DFT results

P63mc 4H-SiC with 1.56% substitution of C by Sb (7.6×10²⁰ cm⁻³), neutral dopant in a periodic supercell, hexagonal site with 4 Si neighbors, undoped r2SCAN lattice parameters, 3m site symmetry, without SOC
functional: r2SCAN meta-GGA
remark: not checked against measurements; another form is close in energy, and other methods may prefer it; the valence band edge is ill-defined
ΔE on doping of the lowest split VBM level: -0.202 eV
VBM spectral weight (lowest split component): 53 %
energy of the second-lowest VBM-derived level in the doped crystal relative to the undoped VBM: 0.327 eV
spectral weight in the next-to-lowest level arising from valence band edge splitting: 43 %

3C-SiC:N (F-43m, [N] = 1.8×10²¹ cm⁻³, 3.7% of Si sites), without spin-orbit coupling, r2SCAN cell size and shape kept as before doping, periodically spaced neutral dopants, local point group 3m
functional: TASK on r2SCAN geometries
remark: not checked against measurements; the valence band edge is ill-defined
energy of the lowest minority-spin VBM-derived level relative to the undoped VBM: -0.424 eV
spectral weight of the lowest minority-spin level formed by the splitting of the top of the valence band: 13 %
minority-spin VB edge shift (doped − undoped), second-lowest split level: 0.004 eV
share of the valence-band-edge spectral weight in its second-lowest split component (minority spin): 64 %
shift on doping of the third-lowest level into which the valence band edge splits (minority spin): 0.740 eV
spectral weight of the third-lowest level into which the valence band edge splits (minority spin): 18 %

3C-SiC (F-43m) with Bi on 3.12% of the C sites (1.5×10²¹ cm⁻³), periodic array of neutral dopants, at the undoped r2SCAN lattice, no spin-orbit coupling
functional: r2SCAN meta-GGA
remark: not checked against measurements; the valence band edge is ill-defined
ΔE on doping of the lowest split VBM level: -0.416 eV
VBM spectral weight (lowest split component): 56 %
energy of the second-lowest VBM-derived level in the doped crystal relative to the undoped VBM: 0.608 eV
spectral weight in the next-to-lowest level arising from valence band edge splitting: 40 %

P63mc 4H-SiC with 0.781% substitution of Si by B (3.8×10²⁰ cm⁻³), neutral dopant in a periodic supercell, hexagonal site with 4 C neighbors, undoped r2SCAN lattice parameters, 3m site symmetry, without SOC
functional: TASK on r2SCAN geometries
remark: not checked against measurements; another form is close in energy, and other methods may prefer it
ΔE on doping of the lowest split VBM level: -0.158 eV
VBM spectral weight (lowest split component): 15 %
energy of the second-lowest VBM-derived level in the doped crystal relative to the undoped VBM: 0.086 eV
spectral weight in the next-to-lowest level arising from valence band edge splitting: 83 %

1.0×10²¹ cm⁻³ Ga-doped SiC (polytype 4H, P63mc, Si-site dopant fraction 2.08%), neutral dopant in a periodic supercell, hexagonal site with 4 C neighbors, undoped r2SCAN lattice parameters, 3m site symmetry, without SOC
functional: LAK on r2SCAN geometries
remark: not checked against measurements; another form is close in energy, and other methods may prefer it
ΔE on doping of the lowest split VBM level: -0.471 eV
VBM spectral weight (lowest split component): 8 %
energy of the second-lowest VBM-derived level in the doped crystal relative to the undoped VBM: 0.098 eV
spectral weight in the next-to-lowest level arising from valence band edge splitting: 90 %

Ge (Fd-3m) with Tl on 1.56% of the Ge sites (6.8×10²⁰ cm⁻³), periodic array of neutral dopants, at the undoped r2SCAN lattice, no spin-orbit coupling, conduction band edge taken at L
functional: LAK on r2SCAN geometries
remark: not checked against measurements
ΔE on doping of the lowest split VBM level: -0.821 eV
VBM spectral weight (lowest split component): 9 %
energy of the second-lowest VBM-derived level in the doped crystal relative to the undoped VBM: 0.180 eV
spectral weight in the next-to-lowest level arising from valence band edge splitting: 89 %

P63mc 4H-SiC with 1.56% substitution of C by Sn (7.6×10²⁰ cm⁻³), neutral dopant in a periodic supercell, hexagonal site with 4 Si neighbors, undoped r2SCAN lattice parameters, 3m site symmetry, without SOC
functional: TASK on r2SCAN geometries
remark: not checked against measurements; another form is close in energy, and other methods may prefer it
ΔE on doping of the lowest split VBM level: -0.144 eV
VBM spectral weight (lowest split component): 80 %
energy of the second-lowest VBM-derived level in the doped crystal relative to the undoped VBM: 1.049 eV
spectral weight in the next-to-lowest level arising from valence band edge splitting: 16 %

P-4m2 phase of Si3Ge with nitrogen substituted for 6.25% of its germanium atoms (7.5×10²⁰ dopants per cm³), ordered alloy, periodic array of neutral dopants, at the undoped r2SCAN lattice, site symmetry m, no spin-orbit coupling
functional: HSE06 on r2SCAN geometries
remark: not checked against measurements; another form is close in energy, and other methods may prefer it
energy of the lowest minority-spin VBM-derived level relative to the undoped VBM: -0.147 eV
spectral weight of the lowest minority-spin level formed by the splitting of the top of the valence band: 8 %
minority-spin VB edge shift (doped − undoped), second-lowest split level: -0.091 eV
share of the valence-band-edge spectral weight in its second-lowest split component (minority spin): 45 %
shift on doping of the third-lowest level into which the valence band edge splits (minority spin): -0.009 eV
spectral weight of the third-lowest level into which the valence band edge splits (minority spin): 34 %